First-principles data

Calculations on Al substituting for Ni in PdNiZn5 (P4/mmm) (1 in 4) with GGA-PBEsol yield a density of states within about 0.4 eV of the Fermi energy of 0.337 states/eV per atom.
Calculations on HfPd5Cu2 (I4/mmm) with GGA-PBEsol yield an average volume per atom of 14.3 Å³/atom.
With r2SCAN+D3(BJ)-ATM, we obtain for Rh substituting for Al (4-fold site) in Ca2Al2O5 (Ima2) (1 in 8) a total spin magnetic moment of the cell of 2 μ_B and a largest local spin magnetic moment μ_spin of 1.119 μ_B.
With r²SCAN, we obtain for silver-site gold (next to 2 Ag and 11 Co) in monoclinic Co₅NiAg₂ (#8) (1/6 substitution) (remark: doubtful: it includes the strain energy of another functional's geometry) a ΔE_sub of -0.53 eV.
Calculations on Ti2NbMoC4 (R-3m) with HSE yield a calculated bandgap of 0.00 eV.
With HISS, we obtain for a (111)-oriented L12 MnPd₃ surface (#221) (t_film = 8.9 Å) a largest local spin magnetic moment μ_spin of 4.608 μ_B.
With vdW-DF2, we obtain for triclinic Pd₁₃Si₂ (#2) a density of states within about 0.4 eV of the Fermi energy of 0.832 states/eV per atom.
With PET-OMat-S+D3(BJ) (machine-learned potential), we obtain for neutral antisite indium on the aluminum sublattice in monoclinic InGa₂AlS₆ (#15) (relative to the pure elements, supercell of 40 atoms) a defect formation energy of 1.25 eV.
Calculations on a neutral Ca interstitial in Ca2HfPt7P3 (I-4m2) (26-atom cell, from the pure elements) with PET-OMat-S (machine-learned potential) yield a defect formation energy of 0.81 eV.
Calculations on rhombohedral Sc₁₅TaPt₄Pd₈Zn₄ (#160) with HISS yield a density of states within about 0.4 eV of the Fermi energy of 0.491 states/eV per atom.
With r²SCAN, we obtain for hexagonal CaCu₂Zn₃ (#191) a unit-cell parameter a of 5.244 Å and a lattice constant c of 4.057 Å.
With HSE, we obtain for a (110)-oriented cubic MnRhNiGa surface (#216) (t_film = 8.3 Å) a density of states within about 0.2 eV of the Fermi energy of 0.289 states/eV per atom, a spin polarization around the Fermi energy of 18.36 % and a largest local spin magnetic moment μ_spin of 4.365 μ_B.
Calculations on Sr substituting for Ba in BaAgSi (P213) (1 in 8) with r²SCAN yield a unit-cell parameter a of 6.885 Å, a mean dopant-site bond length (CN = 20) of 3.854 Å and a relative change in volume per atom of -0.907 %.
Calculations on La3RhNi2Sn3 (P-62m) with r²SCAN yield a density of states within about 0.2 eV of the Fermi energy of 0.400 states/eV per atom.
Calculations on a (110)-oriented orthorhombic Cd₂HgSSe₂ surface (#36) (t_film = 12.8 Å) with HSE yield a surface energy of 0.22 J/m^2.
With r²SCAN, we obtain for cubic WIr₇ (#225) a unit-cell parameter a of 7.728 Å.
Calculations on nitrogen-site chlorine in cubic indium(III) nitride (InN) (#216) (1/16 substitution) with r²SCAN yield a unit-cell parameter a of 5.079 Å, a mean dopant-site bond length (CN = 4) of 2.664 Å and a relative change in volume per atom of 4.833 %.
With GGA-PBEsol, we obtain for thallium-site tin in tetragonal Cu₂TlInS₄ (#82) (1/4 substitution) a ΔE_sub of -0.07 eV.
With HSE, we obtain for hexagonal CaAlAsO (#186) a calculated bandgap of 2.85 eV.
With vdW-DF-C09, we obtain for monoclinic Mo₂ReS₅Te (#8) a density of states within about 0.2 eV of the Fermi energy of 0.399 states/eV per atom.
With r2SCAN+D3(BJ)-ATM, we obtain for trigonal YScCu₂Ga₂ (#164) (remark: doubtful: it includes the strain energy of another functional's geometry) a ΔHf of -0.60 eV/atom.
With r²SCAN, we obtain for a (112̄0)-oriented trigonal SrInAlGe₂ surface (#156) (t_film = 6.5 Å) an E_vac − E_VBM of 3.99 eV.
Calculations on Ga5Al2P3As4 (P1) with r²SCAN yield a calculated maximum gap around the Fermi energy of 1.717 eV and a calculated energy separation between the highest filled and lowest empty states of 1.717 eV.
Calculations on a neutral hydrogen interstitial in hexagonal BaNi₄Ga₆ (#187) (relative to the pure elements, supercell of 33 atoms) with HSE (remark: doubtful: it includes the strain energy of another functional's geometry) yield a defect formation energy of 0.09 eV.
Calculations on a (110)-oriented monoclinic TlInF₃ surface (#12) (t_film = 16.7 Å) with r²SCAN yield an avg. NN distance rNN of 2.208 Å, a z_max − z_min of the slab's atomic positions of 15.77 Å and a minimum interatomic distance of 2.084 Å.
Calculations on a (100)-oriented tetragonal Cs₂TeCl₄Br₂ surface (#139) (t_film = 11.3 Å) with PET-OMat-S (machine-learned potential) yield a surface energy of 0.05 J/m^2.
Calculations on palladium-site niobium in trigonal Pd₂In₃ (#164) (with 16.7% niobium) with r²SCAN yield a unit-cell parameter a of 4.615 Å, a lattice constant c of 5.578 Å, a mean dopant-site bond length (CN = 11) of 2.923 Å and a relative change in volume per atom of 3.037 %.
With HSE, we obtain for a (010)-oriented monoclinic Ru₂Co₃Ni₂ surface (#8) (t_film = 3.6 Å) a calculated bandgap of 0.00 eV.
Calculations on selenium-site antimony in monoclinic ordered SnSe₀.₂₅Te₀.₇₅ (#13) (1/4 substitution) with HSE yield a calculated energy separation between the highest filled and lowest empty states of 0.000 eV.
With PET-MAD-S 1.6 (machine-learned potential), we obtain for orthorhombic Ru₃Al₂B₂ (#65) an average volume per atom of 11.1 Å³/atom.
Calculations on monoclinic Ba₂SrCaTe₄ (#10) with MACE-MPA-0 (machine-learned potential) yield an isotropic shear modulus μ (Hill approximation) of 20.54 GPa, a Young's modulus E in the Hill approximation of 51.03 GPa, a Poisson's ratio νH in the Hill approximation of 0.242, an aggregate compressional wave velocity VP of 3.554 km s⁻¹, a transverse acoustic velocity vT in polycrystalline form of 2.073 km s⁻¹ and a Debye temperature (elastic) of 200.8 K.
With SevenNet-0 (machine-learned potential), we obtain for neutral antisite silver on the tellurium sublattice (4-fold site) in rhombohedral ScAgTe₂ (#160) (relative to the pure elements, supercell of 28 atoms) a defect formation energy of 2.36 eV.